Calculated properties

Formula & Space group & System & Functional & Result \\
\hline
perovskite CaFeO$_3$ & No. 62 & - & r2SCAN+U & ρ 4.46 g/cm^3; energy relative to competing phases -22 meV per atom; density of states at the Fermi level 0.06 per eV per atom \\
tetragonal BaNi$_2$As$_2$ & - & - & DFT (PBEsol) & average volume per atom 19.3 Å3/atom \\
BaMg$_2$Sn$_2$ & No. 129 & - & DFT (PBE) & ΔH$_f$ -0.49 eV atom⁻¹ \\
ferroelectric SnPS$_3$ & - & - & DFT (r2SCAN) & net magnetic moment μ 0.00 Bohr magnetons per atom \\
RbNiPO4 & Pna21 & - & r2SCAN+U & average volume per atom 14.9 Å3/atom \\
Sc$_7$Pb$_3$ & No. 139 & - & DFT (r2SCAN) & site magnetic moment (max.) 0.43 Bohr magnetons; spontaneous magnetization 0.00 T; magnitude of the spin polarisation P at the Fermi energy 0.0 %; ferromagnetic stabilization energy relative to the lowest competing magnetic order -14.7 meV per magnetic atom \\
Ba$_2$Rh$_9$In$_7$ & No. 183 & non-spin-polarized & DFT (r2SCAN) & ΔH$_f$ -0.43 eV atom⁻¹ \\
RaPbBr$_4$ & No. 166 & start: r²SCAN & GW (G0W0@r2SCAN) & computed VBM–CBM gap 5.49 eV \\